Calculated properties

We ran rev-vdW-DF2 on a bilayer of WSSe (Se-W-S from the bottom) on MoSSe (Se-Mo-S from the bottom) in AbA CaC stacking (bottom-up stacking notation, uppercase anions, strained into a commensurate 1×1 cell) (remark: not checked against measurements) and found that its electrostatic potential step (vacuum above minus below) is -1267.5 mV, its interlayer shear mode of rigid layers is 19.4 cm-1 and its interlayer breathing mode of rigid layers is 30.8 cm-1.
We ran rev-vdW-DF2 on parallel-stacked bilayer WSe₂ in AbA BcB registry (layers pressed together at 2 GPa, registry given from bottom to top, anions as capital letters) (remark: not checked against measurements) and found that its electrostatic potential step (vacuum above minus below) is -79.0 mV, its interlayer shear mode of rigid layers is 19.8 cm-1, its interlayer breathing mode of rigid layers is 34.5 cm-1, its splitting of the top two valence bands at K is 94 meV and its mean electrostatic potential at the upper layer's atoms minus the lower's is -76.2 mV.